DFT results

## tetragonal P42/nmc ZrO2 with Mg substituting 3.12% of the cation sites and charge-compensating vacancies on 1.56% of the O sites, clamped to the polar phase's (001) plane at -2% biaxial strain, in its own lowest orientation, one quasi-random Zr31MgO63 cell
LDA results
remark: not checked against measurements
mean electronic dielectric constant: 5.52

## amorphous 2:2:1 indium-gallium-zinc oxide, O atom (bonded to 4 In; 2.92 Å from the defect) at interstitial H (charge -1; as H on metal; nearest metals In at 1.9 Å, In at 2.0 Å, Ga at 2.6 Å, Ga at 3.1 Å and In at 3.1 Å)
LAK on r²SCAN geometries results
remark: such values missed their lab check; a learned potential made the glass; usually not the lowest form at this charge
nuclear quadrupole coupling constant C_Q of ¹⁷O: 2.32 MHz

## otherwise H-covered Si(110), reaction SiH2Cl* → SiH* + HCl(g) (elimination from an adsorbed fragment; the group's Cl leaves with one of its own H atoms) at two bonded surface atoms (Ge-SiH2Cl and Ge-H), 1.25 nm² cell
rev-vdW-DF2//r²SCAN+rVV10 results
remark: not checked against measurements
reaction energy to the separated products: 2.66 eV
pre-desorption reaction energy (to adsorbed products): 2.39 eV
product desorption energy: 0.27 eV

## corundum-type gallium(III) oxide, F_O defect, charge +1, no free-carrier scattering, 1e20 defects/cm³
PBEsol (partly with r²SCAN force constants) + T-matrix and Boltzmann transport results
remark: the same calculation in r2SCAN missed its lab check on dopants that give free carriers; the defect's scattering is probably a little low
lattice thermal conductivity perpendicular to the c axis at 300 K: 14.6 W/mK
κph(300 K) along c: 15.2 W/mK

## C (space group Fd-3m), Sn on C's site, charge 0, atom: C with 3 C at 1.50 Å and 1 Sn at 1.88 Å, 1.9 Å from the defect
r²SCAN ΔSCF results
remark: such values missed their lab check
C 1s XPS chemical shift relative to the defect-free host: -1.50 eV
C 1s initial-state CLS vs. defect-free bulk: -1.37 eV
core-hole screening component of the carbon 1s XPS chemical shift vs. the defect-free crystal: -0.13 eV

## V_O + 2 H near the a-HfO2/a-InGaZnO4 interface, 0.8 Å into the amorphous InGaZnO4 from interface 1
HISS results
remark: one site in one model; the glass itself may hold the carrier; the passivant doesn't stay bonded at the defect; includes a wider rearrangement of the stack; the same calculation in HSE06 missed its lab check
E(+4/+2) − EV, with EV of amorphous InGaZnO4: 3.45 eV

## Ca2Hg (space group Pnma), r2SCAN structure, axes b < a < c
GGA-PBEsol results
ballistic conductance per unit area across the (001) plane: 0.256 ×10¹⁵ S/m²
ballistic conductance per unit area across the (100) plane: 0.269 ×10¹⁵ S/m²
ballistic conductance per unit area across the (010) plane: 0.437 ×10¹⁵ S/m²
ballistic conductance per unit area across the (110) plane: 0.402 ×10¹⁵ S/m²
ballistic conductance per unit area across the (101) plane: 0.270 ×10¹⁵ S/m²
ballistic conductance per unit area across the (011) plane: 0.412 ×10¹⁵ S/m²

## (Y, Ta) co-doped SrTiO3 perovskite (1 Y and 1 Ta on Ti sites per 4 f.u.), lowest arrangement found, stress-free, space group P1, pseudocubic axes a ≤ b ≤ c
r²SCAN+rVV10 results
remark: not checked against measurements; omits the quantum motion that keeps real SrTiO3 non-polar; includes local shifts around the defects
mean Ti polar displacement along the a axis: 0.037 Å
average Ti polar off-centering along b: 0.129 Å
polar displacement parallel to c averaged over titanium sites: 0.137 Å

## surface reaction O2(ad) → 2 O(ad) on Rh(111) with coadsorbed CH2CHCH2 (3.0 nm⁻²), 1.01 nm² cell
RPBE//rev-vdW-DF2 results
remark: the clean surface's value is doubtful
transition-state destabilisation relative to the clean surface, both energies referenced to the gas (positive = less stable): 0.06 eV

## hydrogenated amorphous silicon carbonitride (SiCN:H) with 21% H (modelled as Si46N32C26H28), reaction Si-N + H2O → Si-OH + H-N of one molecule with one Si-N bond, at one 1.79 Å bond picked for a low transition state and for a low product, with the attacked Si bonded to 1 H and 3 N, and the leaving N to 3 Si at angles of 89° and 120° to the bond
PBE0-D3(BJ) on r²SCAN+rVV10 geometries results
remark: the glass is a bond-switching model; this glass's gap and easiest reactions may be those of defects; the highest of 2 saddles
calculated transition-state band gap at Γ: 3.07 eV

## wurtzite ZnO with Ca on 41.7% of the cation sites, stress-free, one quasi-random Zn28Ca20O48 cell
r²SCAN+rVV10 results
remark: not checked against measurements
a lattice parameter: 3.512 Å
unit-cell dimension along the c axis: 5.069 Å

## rearranged form of amorphous SiO2 with F, one impact of a neutral 35 eV Ar atom, incident along the normal, aimed at a point 0.1 Å from the middle of the widest gap between the top atoms, on a line that passes 1.84 Å from F 0.5 Å below the top and 1.56 Å from O 1.2 Å below the top, slab at 0 K, depths below the host's highest atom, negative above it
r²SCAN molecular dynamics results
remark: one trajectory, not a mean; a learned potential made the glass
projectile depth in the 33 fs snapshot: 1.66 Å
projectile depth in the 38.9 fs snapshot: 2.25 Å
projectile depth in the 48.6 fs snapshot: 3.02 Å
projectile depth in the 76.9 fs snapshot: 3.73 Å
projectile depth in the 207.7 fs snapshot: 2.81 Å
projectile depth in the 318.2 fs snapshot: 0.53 Å